La₂Pd₃InGa₄ [C222, orthorhombic] by v2-sregTM -> DOS within ~0.4 eV of E_F 0.578 states/eV per atom
Nb₂Sn₃S₇Se₃ [Cm, monoclinic] by SG4 -> DOS within ~0.4 eV of E_F 0.239 states/eV per atom
LaY₃Ga₄ [P4/mmm, tetragonal] by HSE06 hybrid DFT -> DOS within ~0.4 eV of E_F 0.371 states/eV per atom
MgIrSn [P4/nmm, tetragonal] by DFT (PBEsol) -> DOS within ~0.4 eV of E_F 0.375 states/eV per atom, modulus of rigidity (Hill average) 33.18 GPa, E_VRH 89.27 GPa, elastic constant C11 179.4 GPa, elastic constant C12 55.99 GPa, elastic constant C13 56.35 GPa
ordered NbSe₁.₅Te₀.₅ [P6̄m2, hexagonal], Te-site As, 1 in every 6 substituted by EV93 -> DOS within ~0.4 eV of E_F 0.770 states/eV per atom
CaIr₄Si₂ [P4₂/mnm, tetragonal], neutral Ir monovacancy, 28-site supercell by r2SCAN meta-GGA -> DOS within ~0.4 eV of E_F 0.564 states/eV per atom
Ti₅TaIr₂ [P4̄m2, tetragonal], neutral Ti monovacancy (site 1 of 2), 32-site supercell by HSE06 hybrid DFT -> DOS within ~0.4 eV of E_F 0.819 states/eV per atom
MnCoPd₂Ni₈ [P1̄, triclinic] by DFT (PBEsol) -> DOS within ~0.4 eV of E_F 1.342 states/eV per atom, spin polarization near the Fermi level -48.57 %, modulus of rigidity (Hill average) 95.79 GPa, E_VRH 249.5 GPa, maximum phonon frequency at Γ (simulation cell) 305.6 1/cm, max. atomic spin moment m_s 3.272 μB